| Compound | Symmetry | Case | Theory | Remark | Result |
|---|---|---|---|---|---|
| SnSb2O6 | P-31m | - | DFT (PBEsol) | - | elastic constant C13 61.50 GPa; elastic constant C33 99.11 GPa; elastic constant C44 36.42 GPa; Poisson's ratio (Hill average) 0.313; longitudinal speed of sound in a polycrystal 5.211 km/s; transverse speed of sound in a polycrystal 2.720 km/s |
| Mn2Al2Si | P-3m1 | - | r2SCAN meta-GGA | - | elastic constant C13 40.78 GPa; elastic constant C33 250.7 GPa; elastic constant C44 80.61 GPa; largest spin moment on one atom 2.540 μB; Poisson's ratio (Hill average) 0.282; longitudinal speed of sound in a polycrystal 6.669 km/s |
| AgK5O2Te | P4/mmm | - | DFT (PBEsol) | - | elastic constant C13 15.26 GPa; elastic constant C33 52.61 GPa; elastic constant C44 7.67 GPa; Poisson's ratio (Hill average) 0.298; longitudinal speed of sound in a polycrystal 3.651 km/s; transverse speed of sound in a polycrystal 1.959 km/s |
| Be4RbAs3 | P4/mmm | - | DFT (PBEsol) | - | elastic constant C13 21.87 GPa; elastic constant C33 72.65 GPa; elastic constant C44 28.65 GPa; Poisson's ratio (Hill average) 0.218; longitudinal speed of sound in a polycrystal 4.786 km/s; transverse speed of sound in a polycrystal 2.872 km/s |
| GaRuCr | P3m1 | - | DFT (PBEsol) | doubtful | elastic constant C13 139.6 GPa; elastic constant C33 305.7 GPa; elastic constant C44 56.05 GPa; largest spin moment on one atom 2.307 μB; Poisson's ratio (Hill average) 0.347; longitudinal speed of sound in a polycrystal 5.591 km/s |
| Rh3Mn2Ge | P6_3/mmc | - | DFT (PBEsol) | not the ground state | elastic constant C13 125.4 GPa; elastic constant C33 322.5 GPa; elastic constant C44 36.97 GPa; largest spin moment on one atom 3.943 μB; Poisson's ratio (Hill average) 0.352; longitudinal speed of sound in a polycrystal 5.287 km/s |
| La2CCl2 | P-3m1 | - | rVV10 | - | elastic constant C13 18.89 GPa; elastic constant C33 38.16 GPa; elastic constant C44 12.51 GPa |
| ZrYN2 | P4/mmm | - | DFT (PBEsol) | - | elastic constant C13 93.54 GPa; elastic constant C33 470.8 GPa; elastic constant C44 143.1 GPa; Poisson's ratio (Hill average) 0.211; longitudinal speed of sound in a polycrystal 7.974 km/s; transverse speed of sound in a polycrystal 4.826 km/s |
| Co4La2GeSb3 | P-4m2 | - | DFT (PBEsol) | - | elastic constant C13 96.13 GPa; elastic constant C33 185.1 GPa; elastic constant C44 52.21 GPa; largest spin moment on one atom 0.745 μB; Poisson's ratio (Hill average) 0.318; longitudinal speed of sound in a polycrystal 4.722 km/s |
| LaPt | P63/mmc | - | WC | - | elastic constant C13 68.88 GPa; elastic constant C33 127.8 GPa; elastic constant C44 28.04 GPa; Poisson's ratio (Hill average) 0.378; longitudinal speed of sound in a polycrystal 3.404 km/s; transverse speed of sound in a polycrystal 1.510 km/s |
| AuZn | P4/mmm | in the TaAu lattice | HSE06 hybrid DFT | - | elastic constant C13 63.22 GPa; elastic constant C33 78.04 GPa; elastic constant C44 16.69 GPa; Poisson's ratio (Hill average) 0.415; longitudinal speed of sound in a polycrystal 2.727 km/s; transverse speed of sound in a polycrystal 1.042 km/s |
| AgCu2 | I4/mmm | - | DFT (PBEsol) | - | elastic constant C13 138.3 GPa; elastic constant C33 151.9 GPa; elastic constant C44 80.71 GPa; Poisson's ratio (Hill average) 0.374; longitudinal speed of sound in a polycrystal 4.479 km/s; transverse speed of sound in a polycrystal 2.012 km/s |